Calculations on F₄LiO₂Re (space group P4̄2₁m) with r2SCAN+rVV10 yield a mean Bader charge (Li) of 0.93 e, a mean Bader charge (Re) of 3.22 e, a mean Bader charge (O) of -0.69 e and a mean Bader charge (F) of -0.69 e.